SnGeO3 in C2/m, no. 12 | r2SCAN+D3(BJ) | a: 14.02 Å | b-axis lattice constant: 2.972 Å | c-axis lattice parameter: 7.484 Å | mass density: 5.846 g/cm^3 | average nearest-neighbour interatomic distance: 1.926 Å | lattice angle β of the conventional cell: 119.3 degrees
NbTaLi2O6 in R3, no. 146, +3% biaxial strain parallel to (0001) | DFT-PBE | a: 5.345 Å | c-axis lattice parameter: 13.75 Å | mass density: 5.620 g/cm^3 | average nearest-neighbour interatomic distance: 1.968 Å | smallest first-neighbour distance of niobium: 1.906 Å | maximum first-shell Nb–neighbour separation r_max: 2.135 Å
GeSi2N4 in Cc, no. 9, -1% biaxial strain parallel to (010) | DFT-PBE | a: 6.535 Å | b-axis lattice constant: 9.480 Å | c-axis lattice parameter: 5.683 Å | mass density: 4.255 g/cm^3 | average nearest-neighbour interatomic distance: 1.759 Å | smallest first-neighbour distance of germanium: 1.833 Å
CoFeCeGe2 in I-4m2, no. 119 | DFT-PBEsol | a: 3.993 Å | c-axis lattice parameter: 9.868 Å | mass density: 8.448 g/cm^3 | average nearest-neighbour interatomic distance: 2.472 Å
NiMnCaO4 in Pmmn, no. 59 | PBE+U | a: 5.838 Å | b-axis lattice constant: 11.05 Å | c-axis lattice parameter: 5.179 Å
Cd4SSe2Te in Pm, no. 6, under uniaxial strain of +0.75% in the [010] direction | DFT-PBE | a: 7.191 Å | b-axis lattice constant: 4.447 Å | c-axis lattice parameter: 7.612 Å | mass density: 5.234 g/cm^3 | average nearest-neighbour interatomic distance: 2.650 Å | smallest first-neighbour distance of tellurium: 2.804 Å
SnVTi2Se8 in P-3m1, no. 164 | PBE+D3(BJ) | a: 3.566 Å | c-axis lattice parameter: 23.43 Å | mass density: 5.772 g/cm^3 | average nearest-neighbour interatomic distance: 2.576 Å | smallest first-neighbour distance of selenium: 2.524 Å | maximum first-shell Se–neighbour separation r_max: 2.662 Å
In3Ag2 in C2/m, no. 12, at a pressure of 2 GPa | DFT-PBEsol (remark: doubtful: the k-mesh, or the interpolation on it, may be too coarse) | a: 5.545 Å | b-axis lattice constant: 3.238 Å | c-axis lattice parameter: 11.57 Å | average nearest-neighbour interatomic distance: 2.874 Å | smallest first-neighbour distance of indium: 2.873 Å | maximum first-shell In–neighbour separation r_max: 3.238 Å
CsCl-type AlNi, at a pressure of 4 GPa | DFT (r2SCAN) | a: 2.841 Å | mass density: 6.204 g/cm^3 | average nearest-neighbour interatomic distance: 2.460 Å | smallest first-neighbour distance of nickel: 2.460 Å | maximum first-shell Ni–neighbour separation r_max: 2.460 Å | (V − V_0)/V_0: -2.130 % [experiment: AlNi (β, CsCl type, Pm-3m) at ambient pressure: a = 2.89 Å (298 K); AlNi (Pm-3m) at ambient pressure: density 5.9 g/cm³ (298 K)]
Ga4PAs2Sb in Pm, -1.5% biaxial strain in the (100) plane | DFT-PBEsol | a: 7.045 Å | b-axis lattice constant: 3.982 Å | c-axis lattice parameter: 6.911 Å | mass density: 5.269 g/cm^3 | average nearest-neighbour interatomic distance: 2.416 Å | smallest first-neighbour distance of phosphorus: 2.344 Å
Hf4S5Te3 in Pm, no. 6, under uniaxial strain of +1.5% in the [010] direction | PBE+D3(BJ) | a: 6.376 Å | b-axis lattice constant: 3.758 Å | c-axis lattice parameter: 12.47 Å | mass density: 6.995 g/cm^3 | average nearest-neighbour interatomic distance: 2.613 Å | smallest first-neighbour distance of hafnium: 2.514 Å
W3Ti in P2/m, no. 10, under uniaxial strain of +0.75% in the [001] direction | DFT (LDA) | a: 2.721 Å | b-axis lattice constant: 4.386 Å | c-axis lattice parameter: 5.191 Å | mass density: 16.34 g/cm^3 | average nearest-neighbour interatomic distance: 2.687 Å | smallest first-neighbour distance of titanium: 2.699 Å
SnGeSb2Te5 in R3m, -1.2% biaxial strain in the (0001) plane | r2SCAN+rVV10 | a: 4.223 Å | c-axis lattice parameter: 54.90 Å | mass density: 6.303 g/cm^3 | average nearest-neighbour interatomic distance: 2.958 Å | smallest first-neighbour distance of tin: 2.935 Å | maximum first-shell Sn–neighbour separation r_max: 2.935 Å [experiment: unstrained SnGeSb2Te5 (trigonal, P-3m1): density 6.46 g/cm³ (X-ray density)]
NiCoGeSi in P2_1/m, no. 11 | DFT-PBEsol | a: 5.241 Å | b-axis lattice constant: 3.205 Å | c-axis lattice parameter: 5.835 Å | mass density: 7.398 g/cm^3 | average nearest-neighbour interatomic distance: 2.280 Å | lattice angle β of the conventional cell: 90.22 degrees
BaCaTi2O6 in P4mm, -2% biaxial strain in the (001) plane | DFT-PBE | a: 5.422 Å | c-axis lattice parameter: 4.610 Å | mass density: 4.522 g/cm^3 | average nearest-neighbour interatomic distance: 2.003 Å | smallest first-neighbour distance of calcium: 2.339 Å | maximum first-shell Ca–neighbour separation r_max: 2.339 Å
ScMnCo in Imma | DFT-PBEsol (remark: not the ground state) | a: 4.552 Å | b-axis lattice constant: 4.991 Å | c-axis lattice parameter: 6.967 Å | mass density: 6.665 g/cm^3 | average nearest-neighbour interatomic distance: 2.477 Å
LiNbO3-type TaLiO3, +1.2% biaxial strain parallel to (11-20) | DFT-PBEsol | a: 5.182 Å | c-axis lattice parameter: 13.94 Å | mass density: 7.318 g/cm^3 | average nearest-neighbour interatomic distance: 1.947 Å | smallest first-neighbour distance of lithium: 2.046 Å | maximum first-shell Li–neighbour separation r_max: 2.305 Å [experiment: unstrained TaLiO3 (3m, R3c): density 7.45 g/cm³ (single crystal); unstrained TaLiO3 (rhombohedral, R3c): a = 5.153, c = 13.755 Å]
SnVTiS6, 2D sheet | DFT-PBEsol | a: 3.377 Å | b-axis lattice constant: 18.03 Å | average nearest-neighbour interatomic distance: 2.382 Å | thickness between the outermost atoms: 2.942 Å
TiZr2HfO8 in Pmm2, no. 25 | DFT-PBEsol | a: 3.544 Å | b-axis lattice constant: 4.992 Å | c-axis lattice parameter: 7.033 Å | mass density: 7.164 g/cm^3 | average nearest-neighbour interatomic distance: 2.130 Å | smallest first-neighbour distance of oxygen: 2.087 Å
α-GaPO4 in P3121, +3.6% biaxial strain in the (0001) plane | DFT (LDA) | a: 5.005 Å | c-axis lattice parameter: 10.77 Å | mass density: 3.510 g/cm^3 | average nearest-neighbour interatomic distance: 1.581 Å | smallest first-neighbour distance of gallium: 1.808 Å | maximum first-shell Ga–neighbour separation r_max: 1.816 Å [experiment: unstrained GaPO4 (P3121): density 3570 kg/m³, or 3.57 g/cm³; unstrained GaPO4 (trigonal, P3121): a = 4.87, c = 11.05 Å]
Zn3Cu2Fe8B4 in Cmmm, no. 65 | DFT-PBE | a: 8.229 Å | b-axis lattice constant: 15.63 Å | c-axis lattice parameter: 2.723 Å
HfAl6SrO12 in C2, no. 5 | DFT-PBE | a: 10.36 Å | b-axis lattice constant: 9.132 Å | c-axis lattice parameter: 5.902 Å | mass density: 4.046 g/cm^3 | average nearest-neighbour interatomic distance: 1.811 Å | lattice angle β of the conventional cell: 114.3 degrees
MgCu2-type Al2La, at a pressure of 6 GPa | DFT-PBEsol | a: 7.868 Å | mass density: 5.261 g/cm^3 | average nearest-neighbour interatomic distance: 2.942 Å | smallest first-neighbour distance of lanthanum: 3.262 Å | maximum first-shell La–neighbour separation r_max: 3.407 Å | (V − V_0)/V_0: -7.053 % [experiment: Al2La (C15 (Cu2Mg type), Fd-3m) at ambient pressure: a = 8.18 Å (diffraction); Al2La (Fd-3m) at ambient pressure: density 4.74 g/cm³ (X-ray density)]
SnSrS3 in R3m, no. 160, at a pressure of 3 GPa | DFT-PBE | a: 4.008 Å | c-axis lattice parameter: 25.17 Å | mass density: 4.303 g/cm^3 | average nearest-neighbour interatomic distance: 2.733 Å | smallest first-neighbour distance of tin: 2.621 Å | maximum first-shell Sn–neighbour separation r_max: 2.829 Å